Calculated properties

Q: What does DFT (r2SCAN) give for an In atom (with a share of the trapped electrons; neighbours O at 2.11, 2.21, 2.23, 2.37 and 2.38 Å; nearest metal In at 2.80 Å; 4.42 Å from the defect) at an O vacancy holding one H (charge -1; as H on metal; the missing O was bonded to 3 In and 1 Ga; nearest metals Ga at 2.0 Å, In at 2.3 Å, In at 2.3 Å, In at 2.4 Å and Ga at 2.8 Å) in amorphous In-Ga-Zn oxide (In:Ga:Zn = 2:3:1) (remark: a learned potential made the glass; it may ionize in a larger cell; metals trap two of the electrons, and in HSE06 such forms are almost never as stable as charge +1; includes a lasting rearrangement of the glass)?
A: The defect-induced increase in the s-electron population of the atom's sphere is 0.12.

Task: estimate the DFT (r2SCAN) result for a Ga atom (with a share of the trapped electrons; neighbours O at 1.88, 1.88 and 1.99 Å; nearest metal Zn at 2.50 Å; 2.54 Å from the defect) at interstitial H (charge -1; as a hydroxyl; nearest metals Zn at 2.3 Å, Zn at 2.4 Å, Zn at 2.5 Å, Ga at 2.5 Å and Zn at 2.7 Å) in amorphous GaZnO_x (Ga/Zn = 1/5) (remark: a learned potential made the glass; metals trap two of the electrons, and in HSE06 such forms are almost never as stable as charge +1; includes a lasting rearrangement of the glass).
Answer: defect-induced increase in the s-electron population of the atom's sphere 0.10

Q: What does DFT (r2SCAN) give for a Zn atom (with a share of the trapped electrons; neighbours O at 1.96, 2.07 and 2.26 Å; nearest metal Zn at 2.45 Å; 1.64 Å from the defect) at an O vacancy (charge 0; the missing O was bonded to 4 Zn; nearest metals Zn at 1.6 Å, Zn at 1.8 Å, Zn at 1.8 Å, Zn at 2.9 Å and Zn at 3.1 Å) in amorphous In-Ga-Zn oxide (In:Ga:Zn = 1:3:6) (remark: a learned potential made the glass)?
A: The defect-induced increase in the s-electron population of the atom's sphere is 0.06.

Q: What does DFT (r2SCAN) give for a Zn atom (with a share of the trapped electrons; neighbours O at 1.96, 2.01 and 2.13 Å; nearest metal Zn at 2.41 Å; 2.05 Å from the defect) at an O vacancy with one H 2.2 Å away (charge -1; as H on metal; the missing O was bonded to 1 Ga and 3 Zn; the metals nearest to the vacant site are Zn at 1.5 Å, Zn at 1.9 Å, Zn at 2.1 Å, Ga at 2.3 Å and Ga at 3.4 Å) in amorphous GaZnO_x (Ga/Zn = 1/1) (remark: a learned potential made the glass; the structure isn't a minimum in HSE06; metals trap two of the electrons)?
A: The defect-induced increase in the s-electron population of the atom's sphere is 0.07.